Calculated properties

[r2SCAN, against HSE06's band edges] orthorhombic K4BaTa6Si4O26 (Amm2), substitutional N on the O site (N_O): defect's donor level, below the conduction-band bottom = 3.56 eV, defect's acceptor level, above the valence-band top = 2.11 eV, defect's deepest level, from the nearer band edge = 2.11 eV